DFT results

crystal; case; method; remark; shortest adsorbate-to-substrate C–Ru bond distance [Å]; r(C–C) within the adsorbate [Å]
C2 on O-precovered Ru(10-15) (8.9 O/nm²); supercell area of 1.35 nm²; rev-vdW-DF2; "the layer rearranges into a higher form than its reference, and a lower one may exist; the search may have missed a lower arrangement of the layer"; 1.94; 1.36